With rigid-ion Morse (force field), we obtain for ordered Ge0.25Sn0.75O2 [P2/m, #10] a B_0 of 229 GPa.